PtMnO4 [Fdd2, orthorhombic] / r²SCAN+U / density: 8.68 g/cm³ / energy above competing phases: 14 meV/atom
CoGeTe [Pbca] / r²SCAN+rVV10 / density: 8.18 g/cm³ / energy above competing phases: 7 meV/atom / cohesive energy: 4.01 eV/atom
Ru4BaSi2B2 [P-4, tetragonal] / DFT (PBE) / density: 7.27 g/cm³ / energy above competing phases: 129 meV/atom / cohesive energy: 5.98 eV/atom / states at Fermi level: 0.07 per eV per atom
RhVAs [P4/nmm, tetragonal] / DFT (r2SCAN) / density: 8.55 g/cm³ / energy above competing phases: 117 meV/atom / cohesive energy: 4.83 eV/atom / states at Fermi level: 0.43 per eV per atom
HgO (mercury oxide) [I4_1/acd, tetragonal] / r²SCAN+rVV10 / density: 10.03 g/cm³ / cohesive energy: 2.12 eV/atom [experimental value: HgO (Pnma): cohesive energy = 401.32 kJ/mol (enthalpy of atomisation at 298.15 K); HgO (montroydite, Pnma): density = 11.1 g/cm³]
HgHf [Pm-3m, cubic] / DFT (r2SCAN) / density: 15.16 g/cm³ / energy above competing phases: 86 meV/atom / cohesive energy: 3.45 eV/atom / states at Fermi level: 0.12 per eV per atom
Pt3Lu4Ca3 [P6_3mc, hexagonal] / DFT (PBE) / density: 8.71 g/cm³ / energy above competing phases: 61 meV/atom / cohesive energy: 4.67 eV/atom / states at Fermi level: 0.85 per eV per atom
Cs3AuO2 [Ibam] / DFT (r2SCAN) / density: 5.83 g/cm³ / energy above competing phases: 108 meV/atom / cohesive energy: 2.89 eV/atom
LiRhH [P4/mmm] / DFT (r2SCAN) / density: 6.29 g/cm³ / states at Fermi level: 0.548 per eV per atom
WICl2 [Cmcm] / r²SCAN+U+rVV10 / density: 5.26 g/cm³ / energy above competing phases: 45 meV/atom
Li4S2O4 [Ima2, orthorhombic] / DFT (r2SCAN) / density: 1.95 g/cm³ / energy above competing phases: 83 meV/atom / cohesive energy: 4.16 eV/atom
HfAg2Tl2Se4 [P4_2/nnm, tetragonal] / r²SCAN+rVV10 / density: 7.42 g/cm³ / energy above competing phases: 53 meV/atom / cohesive energy: 3.85 eV/atom
Li3O3(O2)2 [Imm2] / DFT (r2SCAN) / density: 2.20 g/cm³ / energy above competing phases: 116 meV/atom / cohesive energy: 3.27 eV/atom / states at Fermi level: 0.24 per eV per atom
PdFeRa2O6 [P2/c, monoclinic] / r²SCAN+U / density: 7.67 g/cm³ / energy above competing phases: 30 meV/atom
SrV8O20 [P2] / hybrid DFT (HSE06) / density: 3.11 g/cm³
CdP8Te [P2, monoclinic] / DFT (r2SCAN) / density: 3.28 g/cm³ / energy above competing phases: 22 meV/atom / cohesive energy: 3.13 eV/atom
SrIn2S4 (strontium thioindate) [Cmcm, orthorhombic] / r²SCAN+rVV10 / density: 4.70 g/cm³ / cohesive energy: 4.06 eV/atom
AgSbTe2 [I-42d] / r²SCAN+rVV10 / density: 7.52 g/cm³ / cohesive energy: 2.66 eV/atom / states at Fermi level: 0.413 per eV per atom [experimental value: AgSbTe2 (Fm-3m): density = 7.12 g/cm³ (X-ray density)]
SnMnN2 [Pna2_1, orthorhombic] / DFT (r2SCAN) / density: 5.96 g/cm³ / energy above competing phases: 128 meV/atom / cohesive energy: 4.19 eV/atom
Sn4Cu4Ho3 [C2/m, monoclinic] / DFT (r2SCAN) / density: 9.12 g/cm³ / energy above competing phases: 7 meV/atom / states at Fermi level: 0.21 per eV per atom
Ti2NaCl6 [R3, rhombohedral] / r²SCAN+U+rVV10 / density: 2.66 g/cm³
Ca4Se3Cl2 [C2/m, monoclinic] / r²SCAN+rVV10 / density: 3.13 g/cm³ / energy above competing phases: 52 meV/atom / cohesive energy: 4.62 eV/atom
YCaCsCl6 [P312, trigonal] / DFT (PBE) / density: 2.33 g/cm³ / energy above competing phases: -15 meV/atom / cohesive energy: 4.08 eV/atom
AcPtAl [P213] / DFT (r2SCAN) / density: 9.68 g/cm³ / energy above competing phases: -47 meV/atom / cohesive energy: 5.38 eV/atom / states at Fermi level: 0.33 per eV per atom
SnPdCa [P-62m, hexagonal] / DFT (PBE) / density: 6.41 g/cm³ / energy above competing phases: 29 meV/atom / cohesive energy: 3.70 eV/atom / states at Fermi level: 0.50 per eV per atom
In6Cs3Cl [Pm-3m, cubic] / DFT (r2SCAN) / density: 4.87 g/cm³ / energy above competing phases: 88 meV/atom / cohesive energy: 2.36 eV/atom / states at Fermi level: 0.22 per eV per atom
MoTi2SbTe6 [P-3m1, trigonal] / DFT (LDA) / density: 7.23 g/cm³ / states at Fermi level: 0.39 per eV per atom
Rb2FeCl4 [Fmmm] / r²SCAN+U+rVV10 / density: 3.12 g/cm³ / energy above competing phases: 9 meV/atom
AgPd4Ba [Cmmm, orthorhombic] / DFT (r2SCAN) / density: 9.32 g/cm³ / energy above competing phases: -11 meV/atom / cohesive energy: 3.92 eV/atom / states at Fermi level: 0.52 per eV per atom
HgAuK [Imma, orthorhombic] / DFT (r2SCAN) / density: 9.20 g/cm³ / cohesive energy: 1.87 eV/atom / states at Fermi level: 0.176 per eV per atom
CuCr2O4 [I41/amd] / DFT (r2SCAN) / density: 5.47 g/cm³ / cohesive energy: 5.13 eV/atom [experimental value: density = 5.4 g/cm³ (tetragonal, 298 K)]
LuCsS2 [P6_3/mmc, hexagonal] / DFT (r2SCAN) / density: 5.56 g/cm³ / cohesive energy: 4.82 eV/atom